DFT results

PBEsol on r²SCAN+rVV10 geometries run on freestanding (110)-oriented tetragonal Hf0.5Zr0.5O2 (P42/nmc) thin film with a thickness of 6 cation layers, alternating Hf/Zr planes, 2 Cl substituting for each of 1 O per 26 Å² per side, indexed to a 3.6 × 3.6 × 5.2 Å cell (remark: not checked against measurements; the film left that phase as it relaxed, and what it became depends on the search) finished: excess energy normalised to surface area, averaged over both sides, taking the crystal and free HCl and H2O at 0 K as zero = 0.666 J/m2, relative energy ΔE with the bulk m-phase (P21/c) and isolated HCl and H2O at 0 K as reference states = 288.3 meV per cation, absolute electrostatic potential energy difference between the vacuum regions on either side of the slab = 0.10 eV
one-shot HSE06 on r²SCAN+rVV10 orbitals and geometries run on freestanding (001)-oriented tetragonal HfO2 (P42/nmc) thin film with a thickness of 6 cation layers, Miller indices refer to a 3.6 × 3.6 × 5.2 Å cell, 1 O per 25 Å² cell on each surface replaced by 2 F each (remark: not checked against measurements; the film left that phase as it relaxed, and what it became depends on the search) finished: excess energy normalised to surface area, averaged over both sides, taking the crystal and free HF and H2O at 0 K as zero = -0.488 J/m2, relative energy ΔE with the bulk m-phase (P21/c) and isolated HF and H2O at 0 K as reference states = 26.5 meV per cation
PBEsol on r²SCAN+rVV10 geometries run on a free-standing (0001) film of 6 cation layers cut from wurtzite (P63mc) ZnO, 2×2 cell, with 3 × (Cl⁻ added on the positive face and H⁺ added on the negative face) per 36 Å² cell (remark: not checked against measurements; unsure, as the film's gap is nearly or fully closed in r2SCAN+rVV10; includes the effect of the field from its faces' net charge) finished: slab energy in excess of the bulk crystal and free HCl at 0 K, divided by the total area of both surfaces = 0.312 J/m2, E − E(bulk P63mc wurtzite + free HCl) at 0 K = 58.7 meV per cation